Simulation summary

Crystal	Symmetry	System	Method	Remark	Result
O-vacancy defect in low-density a-InGaZnO<sub>4</sub> (5.53 g cm⁻³)	-	168-atom sample no. 5, Fermi level at the conduction band minimum, against ½O2	DD-PBE0	a learned potential made the glass; not checked against measurements	E<sub>f</sub> at the most stable site (q = 0) 2.64 eV
reaction cyclo[CCCHCHCH]* → CHCHCHCC* on Al-terminated RuAl(100) precovered with 5.6 Cl per nm²	-	1.07 nm² cell	harmonic transition-state theory on r²SCAN+rVV10//rev-vdW-DF2	the same calculation in rev-vdW-DF2 missed its lab check on clean surfaces' barriers; the layer rearranges into a higher form than its reference, and a lower one may exist; the search may have missed a lower arrangement of the layer	log10 of the rate constant of the forward reaction in s⁻¹ at 200 °C -5.5; log10 of the rate constant of the forward reaction in s⁻¹ at 300 °C -2.1; log10 of the rate constant of the forward reaction in s⁻¹ at 400 °C 0.2
H-Si(111) surface with each top Si atom singly terminated	-	etch step (*Si)3Si(NH2) + HF(g) → (*Si)2SiF(NH2) + *SiH (HF breaking the Si-Si back bond), 1.15 nm² cell	HSE06-D3(BJ)//r²SCAN+rVV10 with a CCSD(T) cluster correction	r2SCAN+rVV10 missed its lab check on barriers	reaction barrier measured from the adsorbed initial state 2.28 eV; E(TS) − E(separated reactants) 1.84 eV; energy barrier for the reverse reaction 2.16 eV
H:Si<sub>0.5</sub>Ge<sub>0.5</sub>(100)-(2×1) with both atoms of every dimer singly H-terminated	-	C atom (in C4H9O; bonded to 2 H, O and C) of reacted butanal (turned into C4H9O (with H from the slab, on Si)), coverage 0.82 per nm²	HSE06 ΔSCF on r²SCAN+rVV10 geometries	not checked against measurements; one random arrangement of the alloy; other products may be lower	core-level C 1s binding-energy shift (relative to C bonded to H, O and C in gaseous butanal) -3.03 eV
amorphous Si<sub>3</sub>N<sub>4</sub>, surface groups: 4.3 NH<sub>2</sub>/nm² + 4.3 NH/nm²	-	H2 adsorbed on a full inhibitor layer of benzenethiol (bound by PhSH + NH2* → C6H5S* + NH3; 3.4 per nm²), 1.16 nm² cell	ωB97M-V//r²SCAN+rVV10	r2SCAN+rVV10 missed its lab check on layers' densities and losses; one patch of a glass that a learned potential made; the slab has a lower form	molecular adsorption energy, E(surface + molecule) − E(surface) − E(molecule) -0.09 eV
TiCl<sub>4</sub>* on Si-terminated TiSi<sub>2</sub>(021) (C49 phase, cell with a < c < b)	-	-	RPBE//rev-vdW-DF2	the same calculation in rev-vdW-DF2 missed its lab check	adsorption energy E<sub>ads</sub> (negative = bound) 0.24 eV; energy of formation from Ti(s), HCl(g) and H<sub>2</sub>(g) -4.43 eV
aqueous conversion of [Sn(C2H3N3)(OH)(H2O)2]⁺ (distorted seesaw, singlet, ligand bound by 1 ring N, protonated at ring N) to [Sn(C2H3N3)(OH)(H2O)3]⁺ (square pyramidal, singlet, ligand bound by 1 ring N, protonated at ring N)	-	balanced by liquid water; ligand, in any protonation state: 1,2,4-triazole	r²SCAN-D4/SMD//B3LYP-D4 with no outer waters	not checked against measurements	standard free energy change ΔG° at 25 °C 11.2 kJ mol⁻¹
non-crystalline SiC hydrogenated to 42 at.% H (cell formula Si<sub>40</sub>C<sub>44</sub>H<sub>60</sub>)	-	one N2 molecule, at one cell's lowest site, centred 2.3 Å from the nearest atom of the undisturbed glass, closest contact N to H 2.43 Å	rev-vdW-DF2 on r²SCAN+rVV10 geometries	not checked against measurements; the glass is a bond-switching model	dissolution energy (referenced to the free gas, negative if favorable) 0.07 eV
an isolated pair of neutral Br and Pt atoms	-	lowest electronic state found, relative to the separate atoms	scalar-relativistic LDA	not checked against measurements; lacks spin-orbit coupling, which matters here	V(r = 1.1 Å) 132.6 eV; V(r = 1.2 Å) 81.22 eV; V(r = 1.3 Å) 49.24 eV; V(r = 1.4 Å) 29.01 eV; V(r = 1.5 Å) 16.10 eV; V(r = 1.6 Å) 7.852 eV
α-cristobalite SiO<sub>2</sub> (101) with silanol number α<sub>OH</sub> = 4.9 nm⁻² (single silanols)	-	O atom (in C7H11HfO2; bonded to C and Hf; accepting an H bond from O) of the adsorbed product of the step O-Hf(MeCp)2(OMe)* + H2O → O-Hf(MeCp)(OH)(OMe)* + MeCpH (earlier: Hf(MeCp)2Me(OMe) binds at O-H and loses Me as CH4), coverage 0.61 per nm²	r²SCAN on r²SCAN+rVV10 geometries	the product may have lower forms	Bader effective charge of oxygen in the ground state -1.22 e; Bader atomic charge q(O) in the core-hole final state, hole charge counted -0.70 e; screening electrons gained by the adsorbate with the core hole (Bader count, which overstates charge transfer) 0.12
non-crystalline HfSiO<sub>4</sub>	-	reaction Hf-O + NH3 → Hf-NH2 + H-O of one molecule with one Hf-O bond, at one 2.16 Å bond picked as typical, with the attacked Hf bonded to 7 O, and the leaving O to 3 Hf at angles of 90° and 147° to the bond, at the transition state	r²SCAN+rVV10	a learned potential made the glass; other bonds change too; the attacked bond doesn't fully break	Bader atomic charge Q of the attacked hafnium centre 2.62 e; partial charge (Bader) on the leaving O -1.35 e; Bader charge of the molecule-derived N -1.40 e; net atomic charge of the transferred H from Bader analysis 0.64 e
gas-phase dissociative ionization e⁻ + TaMe2 → TaMe⁺ + CH3 + 2 e⁻	-	-	r²SCAN-D4//ωB97X-D3(BJ)	not checked against measurements	thermochemical threshold E<sub>th</sub>(0 K) 9.81 eV
one lead atom on an unsupported 1H-phase WSe<sub>2</sub> monolayer with one selenium vacancy on the upper side	-	-	RPBE on r²SCAN+rVV10 geometries	not checked against measurements	E<sub>b</sub>(top→bottom) through the sheet, referenced to the landing site 7.07 eV; out-of-plane diffusion barrier across the sheet from the bottom side, from the landing site 5.50 eV
gaseous Ir(PF3)2	-	name: bis(trifluorophosphine)iridium	B2GP-PLYP-D3(BJ)//ωB97X-D3(BJ)	not checked against measurements	adiabatic ionization energy (AIE) 7.56 eV; vertical EA 2.18 eV; adiabatic electron affinity EA_ad 2.97 eV; vertical electron detachment energy of the anion 3.67 eV
Ta at the coincidence interface of Cu(111) with bcc Ta(110)	-	one solute atom per 0.78 nm², matched at 14:10 surface cells, rotated by 10.2°, Ta strained by 3.1% and -2.7%	r2SCAN	not checked against measurements; an idealized interface, with no sites tried inside the Ta	solute segregation energy to the lowest-energy site from a substitutional site in bulk Cu (negative if bound) -0.75 eV
adsorbate-free monoclinic HfO<sub>2</sub>(-111) surface	-	ordered monolayer of the phosphonic acid C10H6F17O3P (R-PO(OH)2 → RPO3H* + H*, R = 1H,1H,2H,2H-perfluorodecyl, H* on a surface anion), 3.44 molecules per nm², 3 per cell	rev-vdW-DF2	-	number of gauche defects in the chains 0 per cell; average number of bonds to the surface 2 per molecule; average O–Hf bond length (molecule–surface) 2.20 Å
gas-phase reaction PH2(tBu) → PH(tBu) + H	-	-	r²SCAN-D4//PBE0-D3(BJ)	-	enthalpy of bond dissociation at 298 K 328.3 kJ mol⁻¹
the aqueous oxidation of the Ge-Si bond of GeH2(SiH3)-SiH3 (a cluster model of SiGe) by HO2⁻	-	6 further explicit waters, etchant at 1 mol/L, multistep oxidation	ωB97M-V/SMD//B3LYP-D4	this method missed its lab check	ΔG<sub>RC</sub> relative to isolated reactants (T = 25 °C) 17.8 kJ mol⁻¹; ΔG<sub>TS1</sub> relative to the sum of the isolated reactants (Si–O bond making, T = 25 °C) 34.1 kJ mol⁻¹; relative Gibbs energy of the intermediate (bond unbroken, 25 °C, separated reactants = 0) 16.6 kJ mol⁻¹; Gibbs energy of the second transition state relative to the separated reactants (Ge-O forms, Ge-Si breaks, O-O breaks and H transfer, 25 °C) 52.3 kJ/mol; relative Gibbs energy of the post-reaction complex (25 °C, separated reactants as zero) -414.8 kJ mol⁻¹
Hf(OEt)4 adsorbed on bare Co(0001)	-	coverage 0.68 per nm², intact	rev-vdW-DF2	-	closest bonding distance of adsorbate Hf to surface Co 2.68 Å
gaseous SO2F	-	name: fluorodioxosulfur	ωB97M-V without VV10//ωB97X-D3(BJ)	not checked against measurements	static isotropic electronic polarizability α<sub>iso</sub> 4.32 Å3
NiSi	#62	palladium impurity atoms dissolved, rich limits set by the pure elements or spontaneous vacancies, ignoring other compounds	optB86b-vdW on r²SCAN geometries	the same calculation in r2SCAN missed its lab check; may not be converged with the cell's size; this route is in doubt	activation energy for Si-vacancy-mediated diffusion at equilibrium under Ni-rich conditions, referenced to the most stable site 2.05 eV; equilibrium activation energy Q for diffusion via Si vacancies in the Si-rich limit, measured from its lowest-energy site 4.91 eV
Cu–Cs pair (neutral atoms, isolated)	-	lowest electronic state found, relative to the separate atoms	scalar-relativistic LDA	not checked against measurements	V(r = 0.3 Å) 9530.2 eV; V(r = 0.35 Å) 6405.7 eV; V(r = 0.45 Å) 3171.2 eV; V(r = 0.5 Å) 2266.3 eV; V(r = 0.6 Å) 1245.6 eV; V(r = 0.7 Å) 732.4 eV
a-In-Ga-O (cation ratio In:Ga = 3:1)	-	O atom (bonded to 4 In; 3.26 Å from the defect) at an O vacancy (charge 0; the missing O was bonded to 2 In and 1 Ga; nearest metals Ga at 1.6 Å, In at 2.0 Å, In at 2.2 Å, Ga at 3.0 Å and In at 3.5 Å)	r2SCAN	such values missed their lab check; a learned potential made the glass	C_Q (e²qQ/h) of ¹⁷O 2.23 MHz; electric field gradient asymmetry parameter 0.84
amorphous In-Ga-Zn oxide (In:Ga:Zn = 3:1:2)	-	In atom (bonded to 5 O; 2.57 Å from the defect) at interstitial H (charge +1; as a hydroxyl; nearest metals Zn at 2.3 Å, Zn at 2.3 Å, In at 2.6 Å, In at 2.9 Å and In at 3.0 Å)	LAK on r²SCAN geometries	such values missed their lab check, which had only other elements; a learned potential made the glass	¹¹⁵In quadrupole coupling C_Q (eQV_zz/h) 257 MHz
Al(CH<sub>3</sub>)<sub>3</sub>Cl(a) → Al(CH<sub>3</sub>)<sub>3</sub>(a) + Cl(a) on the Al-terminated (001) face of θ-CuAl<sub>2</sub>	-	-	RPBE//rev-vdW-DF2	this method puts whole depositions too far uphill	energy change of the surface reaction, each species adsorbed on its own -0.06 eV
zinc-blende GaP	#216	Au dopant on a Ga site (AuGa), net spin 3 μB at charge +1 and 2 μB at charge 0	HISS	the spin is unsure; such barriers missed their lab check, and real ones can be far lower	classical barrier for hole capture at charge state 0 (configuration-coordinate diagram) 0.00 eV; Marcus barrier for hole capture in charge state 0 0.00 eV
clean α-Al<sub>2</sub>O<sub>3</sub>(0001)	-	reaction Al* + BCl3(g) → [1 B in Al's place]* + AlCl3(g) at a top Al atom (originally bonded to 3 O), 1.37 nm² cell	r²SCAN+rVV10	not checked against measurements	conversion reaction energy -1.60 eV
interstitially B-doped Σ3 (111)[1-10] symmetric tilt GB in bcc Mo	-	one B atom per 0.17 nm² of boundary, pulled along its normal at 0 K with the lateral lattice held, 30-site bicrystal 4.5 Å across at its narrowest with boundaries 14 Å apart, strain counted from the clean bicrystal's length, tension positive	PBEsol	-	stress along the loading direction at 18% strain 35.2 GPa
amorphous WO<sub>3</sub> with 4.1 × 10¹⁴ OH/cm² (model of W native oxide)	-	reaction O-H* + MoCp2H2 → O-MoH2(C5H5)* + CpH (MoCp2H2 = bis(cyclopentadienyl)dihydridomolybdenum), 1.46 nm² cell, gas at 10 Pa	transition-state theory on optB88-vdW//r²SCAN+rVV10	r2SCAN+rVV10 missed its lab check on sticking probabilities; one patch of a glass that a learned potential made	log10 of the site-normalized net reaction rate in s⁻¹ at 150 °C, with competing channels neglected -2.1; log10 of the site-normalized net reaction rate in s⁻¹ at 250 °C, with competing channels neglected 1.2; log10 of the site-normalized net reaction rate in s⁻¹ at 350 °C, with competing channels neglected 1.7; log10 of the site-normalized net reaction rate in s⁻¹ at 450 °C, with competing channels neglected 1.9
Ru(cyclo[CH2CHCHCHCHCH])(PhEt) adsorbed on Ru(10-15)	-	PhEt: ethylbenzene	rev-vdW-DF2	some starts fell apart, so it may be short-lived	shortest bond from adsorbate Ru to surface Ru 2.53 Å; shortest interfacial C–Ru bond, adsorbate C to surface Ru 2.13 Å; r<sub>max</sub>(C–C), adsorbate-internal bonds 1.53 Å; maximum Ru-C bond length within the adsorbate 2.45 Å
O at the Σ3 STGB (boundary plane (111), tilt axis [1-10]) in bcc W	-	interstitial, 2.87 solute atoms per nm²	PBEsol + spin-orbit coupling + Landauer transport	the same calculation in r2SCAN missed its lab check on pure metals' clean boundaries; the functionals differ widely on the added resistance; may not be converged	segregation-induced change in GB specific resistance -0.090 fΩ m²; area-specific resistance 1.36 fΩ m²; R̄ 51.8 %; areal Landauer conductance 0.3817 ×10¹⁵ S/m²
[Zr(OH)<sub>4</sub>(H<sub>2</sub>O)<sub>2</sub>] (solvent: water)	-	distorted octahedral, singlet	ωB97M-V/SMD//B3LYP-D4 with no outer waters	-	Zr partial atomic charge (IAO) 1.71 e; mean q<sub>IAO</sub> per H₂O ligand 0.15 e; average IAO charge per hydroxide ligand -0.51 e; q<sub>IAO</sub>(most positive H) 0.434 e